When a layer of atomic O on the Si-terminated TaSi2(10-12) surface (O areal density 4.9 atoms nm⁻²) is calculated with rev-vdW-DF2 (remark: this method missed its lab check on pure metals), the mean adsorption energy per O atom (O taken from gaseous H2O minus H2, negative if exothermic) is -1.49 eV.

We ran RPBE on rescaled rev-vdW-DF2 geometries on a layer of atomic O on the Ni-terminated δ-Ni2Si(100) surface (axes b < a < c, 9.6 O atoms/nm²) (remark: the same calculation in rev-vdW-DF2 missed its lab check on pure metals; the clean slab may be magnetic; metastable, as a structure with another adatom moved lies lower) and found that its mean adsorption energy per O atom (O taken from gaseous H2O minus H2, negative if exothermic) is 0.45 eV.

When a layer of atomic O on the Rh(111) surface (O areal density 10.6 atoms nm⁻²) is calculated with BEEF-vdW on rescaled rev-vdW-DF2 geometries (remark: the same calculation in rev-vdW-DF2 missed its lab check on pure metals), the mean adsorption energy per O atom (O taken from gaseous H2O minus H2, negative if exothermic) is 0.85 eV.

We ran BEEF-vdW on rescaled rev-vdW-DF2 geometries on a layer of atomic O on the stepped Ir(211) surface (9.6 O atoms/nm²) (remark: the same calculation in rev-vdW-DF2 missed its lab check on pure metals) and found that its mean adsorption energy per O atom (O taken from gaseous H2O minus H2, negative if exothermic) is 0.80 eV.